First-principles data

[TPSS] BiSbSe2Te (space group R-3m), sheet, 2 layers: EA = 4.70 eV
[r²SCAN] t-HfO₂, (100) face, film 10.7 angstroms in thickness: EA = 1.68 eV [observed: HfO2 (phase not stated): electron affinity 2.7 eV]
[PBEsol+D3(BJ)] InGa₂AsSb₂ (space group P3m1, No. 156), (112̄0) face, film 8.8 angstroms in thickness: EA = 4.02 eV
[LDA] tantalum oxide (Ta₂O₅) (space group C2/m, No. 12), (001) face, film 13.8 angstroms in thickness: EA = 4.67 eV [observed: Ta2O5 (phase not stated): electron affinity 3.3 eV]
[GGA-PBE] silver copper sulfide (AgCuS) (space group Cmcm, No. 63), (010) face, film 13.7 angstroms in thickness: EA = 4.32 eV
[HSE06@PBE] MgAs2O6 (space group P42/mnm), (100) surface, 4.5 Å film: EA = 5.46 eV
[r²SCAN] wurtzite ZnSe (space group P6₃mc, No. 186), (101̄0) face, film 10.4 angstroms in thickness: EA = 3.70 eV [observed: ZnSe (cubic, F-43m): electron affinity 4.09 eV]
[GGA-PBE] sodium scandium zinc nitride (NaScZn₄N₄) (space group P2/m, No. 10), (100) face, film 17.3 angstroms in thickness: EA = 2.31 eV
[PBE+D3(BJ)] Sb2S3 (space group R-3m), sheet, 1 layer: EA = 5.06 eV
[GGA-PBE] HfSiC₂ (space group P6₃mc, No. 186), (101̄0) face, film 5.8 angstroms in thickness: EA = 3.79 eV
[HSE] ordered InP₀.₅Sb₀.₅, (112̄0)-oriented film, ≈9-Å-thick layer, film plane {110} in the underlying cubic frame, outermost Sb exchanged for As: EA = 3.82 eV
[optB88-vdW] WMoSe4 (space group C2/m), sheet, 2 layers: EA = 4.00 eV